r2SCAN+rVV10 run on PrAlO3(0001) on a rhombohedral Al2O3(01-12) substrate finished: interface separation energy = 1.94 J m⁻², shortest distance across the interface = 1.85 angstrom, interfacial dipole shift = -1.85 eV
r2SCAN+rVV10 run on I41/amd Mo2N(101) on F-43m HoNiSb(110) (remark: this method failed a lab check: work of separation) finished: interface separation energy = 3.25 J m⁻²
r2SCAN with HSE06 band edges run on CaSi–InP(001) interface (remark: this method failed a lab check: a barrier's change between two contacts on one III–V crystal; this method failed a lab check: a barrier's change between two nitrides or other such compounds on Si or Ge) finished: Schottky barrier height for electrons = 0.125 eV, Schottky barrier height for holes = 1.21 eV
r2SCAN+rVV10 run on 1L-ZrSeS/1L-MgAl2Se4 (remark: unreliable, as it has next to no gap) finished: interface binding energy = 12.3 meV/Å², separation between the two sheets = 3.51 angstrom, dipole-induced potential step at the interface = 0.194 eV
r2SCAN+rVV10 run on Fm-3m Rh(100) on I41/a CaMoO4(001) finished: shortest distance across the interface = 2.01 angstrom, interfacial dipole shift = 0.585 eV
r2SCAN run on Fe3CoB4 in Pm finished: net spin moment = 0.00 μB/atom
r2SCAN+rVV10 run on PtSi(100) on a BaF2(110) substrate (remark: this method failed a lab check: work of separation) finished: interface separation energy = 1.17 J m⁻²
r2SCAN+rVV10 run on TiN(100) on an OsP2(010) substrate, coincidence cell 2 finished: shortest distance across the interface = 2.55 angstrom, interfacial dipole shift = -2.08 eV
r2SCAN+rVV10 run on Ag(111) bonded to Ta-terminated Ta2N(0001) finished: work of interfacial separation per unit area = 3.24 J m⁻², work of adhesion Wad (at most 2γ_metal) = 2.48 J m⁻², Young contact angle θY = 0 °, separation between the metal and substrate slabs = 2.39 angstrom
HSE06 run on spinel ZnGa2O4 (remark: or more) finished: smallest HSE06 direct gap between the first and second conduction bands near the band edge = 3 eV
r2SCAN+rVV10 with HSE06 band edges run on Mo(110) bonded to rutile-type SiO2(100) finished: Schottky barrier height for electrons = 3.28 eV [measured: Mo on SiO2 (amorphous): Schottky barrier for electrons 3.4 eV (film, 300 K, photoelectric threshold, metal into oxide, internal photoemission)]
r2SCAN+rVV10 run on Nb(110) on a BiInO3(100) substrate finished: shortest distance across the interface = 2.03 angstrom, interfacial dipole shift = -0.0388 eV
r2SCAN+rVV10 run on MnBi(10-10) on an Al4C3(0001) substrate finished: shortest distance across the interface = 3.04 angstrom, interfacial dipole shift = 0.437 eV
a dielectric-dependent hybrid + SOC run on β-Al0.25In0.5Ga1.25O3/β-Al0.25Ga1.75O3 on β-In0.25Ga1.75O3(010) (remark: this method failed a lab check: barrier for holes) finished: valence band offset ΔEv (positive if lower in the second layer) = 0.0575 eV
r2SCAN+rVV10 with HSE06 band edges run on R3m NiS(10-11) on R-3m CaGa2As2(10-14) (remark: this method failed a lab check: a barrier's change between two metals on one substrate) finished: Schottky barrier height for electrons = 1.10 eV, Schottky barrier height for holes = -0.699 eV
r2SCAN+rVV10 with HSE06 band edges run on RbH(100)/CdSnP2(100) heterointerface finished: valence band offset ΔEv (positive if lower in the substrate) = -1.38 eV, conduction band offset ΔEc (positive if lower in the substrate) = 1.32 eV